Computed values

Task: estimate the LDA result for trigonal TiMnTe4 [No. 164] (at 1 GPa).
Answer: magnetic moment 0.44 Bohr magnetons per atom